DFT results

Crystal; System; Theory; Remark; Result
gaseous TiCl4(SMe2); name: tetrachloro(dimethyl sulfide)titanium; ωB97M-V//ωB97X-D3(BJ); -; "S 3p weight in the hole orbital created by vertical ionization 65 %; Cl 3p weight in the hole orbital created by vertical ionization 22 %; H 1s weight in the hole orbital created by vertical ionization 8 %; r_rms of the orbital vacated on vertical ionisation 2.1 Å"
gaseous AlMe2(StBu); name: (tert-butanethiolato)dimethylaluminium; ωB97M-V//ωB97X-D3(BJ); -; "S 3p weight in the hole orbital created by vertical ionization 85 %; Al 3p weight in the hole orbital created by vertical ionization 6 %; r_rms of the orbital vacated on vertical ionisation 1.5 Å"
gaseous GaS; name: gallium monosulfide; ωB97M-V//ωB97X-D3(BJ); -; "S 3p weight in the hole orbital created by vertical ionization 85 %; Ga 4p weight in the hole orbital created by vertical ionization 12 %; r_rms of the orbital vacated on vertical ionisation 1.4 Å"
gaseous nBuSH; name: 1-butanethiol; ωB97M-V//ωB97X-D3(BJ); -; "S 3p weight in the hole orbital created by vertical ionization 89 %; C 2p weight in the hole orbital created by vertical ionization 6 %; r_rms of the orbital vacated on vertical ionisation 1.5 Å"
gaseous InCl2(StBu); name: (tert-butanethiolato)dichloroindium; ωB97M-V//ωB97X-D3(BJ); -; "S 3p weight in the hole orbital created by vertical ionization 86 %; r_rms of the orbital vacated on vertical ionisation 1.6 Å"
gaseous SnF4(SMe2); name: (dimethyl sulfide)tetrafluorotin; ωB97M-V//ωB97X-D3(BJ); -; "S 3p weight in the hole orbital created by vertical ionization 69 %; F 2p weight in the hole orbital created by vertical ionization 13 %; H 1s weight in the hole orbital created by vertical ionization 10 %; r_rms of the orbital vacated on vertical ionisation 1.8 Å"
gaseous GaMe2(StBu); name: (tert-butanethiolato)dimethylgallium; ωB97M-V//ωB97X-D3(BJ); -; "S 3p weight in the hole orbital created by vertical ionization 85 %; Ga 4p weight in the hole orbital created by vertical ionization 6 %; r_rms of the orbital vacated on vertical ionisation 1.5 Å"
gaseous SH(OMe); name: hydrido(methoxo)sulfur; ωB97M-V//ωB97X-D3(BJ); -; "S 3p weight in the hole orbital created by vertical ionization 84 %; O 2p weight in the hole orbital created by vertical ionization 11 %; r_rms of the orbital vacated on vertical ionisation 1.4 Å"
gaseous SI2; name: sulfur diiodide; ωB97M-V//ωB97X-D3(BJ); -; "S 3p weight in the hole orbital created by vertical ionization 50 %; I 5p weight in the hole orbital created by vertical ionization 49 %; r_rms of the orbital vacated on vertical ionisation 2.1 Å"
gaseous AsH2(SH); name: (sulfanyl)arsine; ωB97M-V//ωB97X-D3(BJ); -; "S 3p weight in the hole orbital created by vertical ionization 91 %; H 1s weight in the hole orbital created by vertical ionization 7 %; r_rms of the orbital vacated on vertical ionisation 1.5 Å"
gaseous Bi(SH)3; name: tris(sulfanyl)bismuth; ωB97M-V//ωB97X-D3(BJ); -; "S 3p weight in the hole orbital created by vertical ionization 82 %; Bi 6p weight in the hole orbital created by vertical ionization 11 %; Bi 6s weight in the hole orbital created by vertical ionization 6 %; r_rms of the orbital vacated on vertical ionisation 2.4 Å"
gaseous HCS; name: thioformyl radical; ωB97M-V//ωB97X-D3(BJ); -; "S 3p weight in the hole orbital created by vertical ionization 46 %; C 2p weight in the hole orbital created by vertical ionization 41 %; C 2s weight in the hole orbital created by vertical ionization 7 %; r_rms of the orbital vacated on vertical ionisation 1.6 Å"
gaseous MgCl(SMe); name: chloro(methanethiolato)magnesium; ωB97M-V//ωB97X-D3(BJ); -; "S 3p weight in the hole orbital created by vertical ionization 92 %; H 1s weight in the hole orbital created by vertical ionization 5 %; r_rms of the orbital vacated on vertical ionisation 1.4 Å"
gaseous SiCl3(StBu); name: (tert-butanethiolato)trichlorosilane; ωB97M-V//ωB97X-D3(BJ); -; "S 3p weight in the hole orbital created by vertical ionization 82 %; Cl 3p weight in the hole orbital created by vertical ionization 7 %; C 2p weight in the hole orbital created by vertical ionization 4 %; r_rms of the orbital vacated on vertical ionisation 1.7 Å"
gaseous S(OH); name: hydroxosulfur; ωB97M-V//ωB97X-D3(BJ); -; "S 3p weight in the hole orbital created by vertical ionization 91 %; O 2p weight in the hole orbital created by vertical ionization 7 %; r_rms of the orbital vacated on vertical ionisation 1.3 Å"
gaseous WOCl4(SMe2); name: tetrachloro(dimethyl sulfide)oxotungsten; ωB97M-V//ωB97X-D3(BJ); -; "S 3p weight in the hole orbital created by vertical ionization 73 %; Cl 3p weight in the hole orbital created by vertical ionization 10 %; H 1s weight in the hole orbital created by vertical ionization 9 %; r_rms of the orbital vacated on vertical ionisation 1.9 Å"
gaseous ZnMe(StBu); name: (tert-butanethiolato)(methyl)zinc; ωB97M-V//ωB97X-D3(BJ); -; "S 3p weight in the hole orbital created by vertical ionization 91 %; r_rms of the orbital vacated on vertical ionisation 1.5 Å"
gaseous ZnCl(StBu); name: (tert-butanethiolato)chlorozinc; ωB97M-V//ωB97X-D3(BJ); -; "S 3p weight in the hole orbital created by vertical ionization 90 %; r_rms of the orbital vacated on vertical ionisation 1.6 Å"
gaseous WSF4; name: tetrafluorosulfidotungsten; ωB97M-V//ωB97X-D3(BJ); -; "S 3p weight in the hole orbital created by vertical ionization 69 %; W 5d weight in the hole orbital created by vertical ionization 15 %; F 2p weight in the hole orbital created by vertical ionization 13 %; r_rms of the orbital vacated on vertical ionisation 1.6 Å"
gaseous AlS; name: aluminium monosulfide; ωB97M-V//ωB97X-D3(BJ); -; "S 3p weight in the hole orbital created by vertical ionization 85 %; Al 3p weight in the hole orbital created by vertical ionization 13 %; r_rms of the orbital vacated on vertical ionisation 1.4 Å"
gaseous CrS; name: chromium monosulfide; ωB97M-V//ωB97X-D3(BJ); spin-contaminated; "S 3p weight in the hole orbital created by vertical ionization 76 %; Cr 3d weight in the hole orbital created by vertical ionization 20 %; ionized-orbital character not attributable to occupied free-atom shells (vertical ionization) 4 %; r_rms of the orbital vacated on vertical ionisation 1.7 Å"